First-principles data

Calculations on PdCd4Au2 in P-4m2 with DFT-r2SCAN yield a density of electronic states g(E) within roughly 0.4 eV on either side of the Fermi level of 0.320 states/eV per atom.

Calculations on CdSn2GeSeSTe2 in Pm, no. 6 ((1+1) SL) with rev-vdW-DF2 yield a V/N of 27.7 Å^3/atom.

With PBEsol+DMFT, we obtain for AlNiRuCo in P4/mmm, no. 123 ((2+2) SL) a maximum long-time d-shell magnetic moment in the paramagnetic phase of 0.578 μ_B, a largest instantaneous d-shell magnetic moment of 1.497 μ_B and a quasiparticle mass enhancement of 1.844.

Calculations on NiNb in Pmma, no. 51 with DFT-r2SCAN yield a calculated density of 8.968 g/cm3, a mean nearest-neighbor separation of 2.619 Å, a cell length a of 4.372 Å, a b of 2.692 Å, a c of 4.769 Å and a Ni–neighbour distance averaged over the 12 closest atoms of 2.696 Å.

With MS-B86bl, we obtain for PtCo3 in Pmmn, no. 59 a net magnetization of 1.45 μB/atom.

Calculations on ordered CaZn0.5Cd0.5P in P2/m, no. 10 ((2+2) SL) with DFT-r2SCAN yield a V/N of 22.8 Å^3/atom.

Calculations on Ni3Ir3ZrHf in Pmm2, no. 25 ((1+1) SL) with MACE-MPA-0 (machine-learned potential) yield a compression modulus of 219 GPa.

With SevenNet-0+D3(BJ) (machine-learned potential), we obtain for MoWAsPBr2 in P3m1, no. 156 ((1+1) SL) (remark: doubtful: it relaxed to a cell whose proportions differ from the given one's by over 8%) an E_f of -0.37 eV per atom.

Calculations on 2H delafossite AlAuO2 with DFT-PBEsol yield a calculated energy band gap of 0.00 eV.

Calculations on Pb2AgMgLa4 in P4/mmm, no. 123 ((1+1) SL) with DFT-PBEsol yield an elastic Debye temperature θD of 159.4 K.

With SevenNet-l3i5 (machine-learned potential), we obtain for SnInSrH in P3m1, no. 156 a polycrystalline shear modulus in the Voigt-Reuss-Hill approximation of 11.03 GPa, an E_VRH of 29.65 GPa, a second-order elastic constant C11 of 58.08 GPa, a second-order elastic constant C12 of 33.55 GPa, a second-order elastic constant C13 of 22.85 GPa and a second-order elastic constant C33 of 31.89 GPa.

Calculations on TiFeIrAl in F-43m with rMS-RPBEl yield a calculated energy band gap of 0.66 eV.

Calculations on Y3PSbAs in Pmmn, no. 59 ((2+2) SL) with PET-OMAD-S (machine-learned potential) yield a compression modulus of 74 GPa.

Calculations on ordered Ta0.5Nb1.5CoNi in I4mm, no. 107 ((1+1) SL) with SevenNet-l3i5 (machine-learned potential) yield a V/N of 14.2 Å^3/atom.

With DFT-r2SCAN, we obtain for ordered Hg0.75Zn0.25Se0.25S0.25Te0.5 in P3m1, no. 156 ((3+3) SL) a reflectance at 589 nm of 29.23 %, a n(589 nm) of 3.231, an extinction coefficient k at 589 nm of 0.601, a n(193 nm) of 1.812 and an extinction coefficient k at 193 nm of 1.978.

Calculations on ordered ZnSe0.5S0.5 in P4/nmm, no. 129 ((4+4) SL) with DFT-r2SCAN yield a V/N of 17.5 Å^3/atom.

Calculations on TiPd2Al in P63/mmc with DFT (LDA) yield a density of electronic states g(E) within roughly 0.4 eV on either side of the Fermi level of 0.690 states/eV per atom.

Calculations on Al3CuPtRu in Cmmm, no. 65 ((2+2) SL) with DFT-PBEsol yield a V/N of 13.5 Å^3/atom.

With OFR2, we obtain for La2Ni2Sn2SiGe in Amm2 (1 + 1 superlattice) (remark: doubtful: it includes the strain energy of another functional's geometry) an E_f of -0.76 eV per atom.

With EAM (force field), we obtain for AuCuNi4 in P-3m1, no. 164 ((1+1) SL) a compression modulus of 136 GPa.

With WC, we obtain for GaAlPt2Rh in Cmmm, no. 65 ((1+1) SL) (remark: doubtful: it includes the strain energy of another functional's geometry) an E_f of -0.71 eV per atom.

Calculations on PbZrCa2O6 in C2/m, no. 12 with DFT-r2SCAN (remark: doubtful: two programs disagree under PBEsol) yield a hole eff. mass (directional harmonic avg.) of 1.533 m_0.

With RPA@r2SCAN, we obtain for WNbB4 in R3m, no. 160 ((1+1) SL) an E_f of -0.51 eV per atom.

Calculations on CoHf2Sb in P21/m, no. 11 with PET-OMat-S (machine-learned potential) yield a V/N of 19.5 Å^3/atom.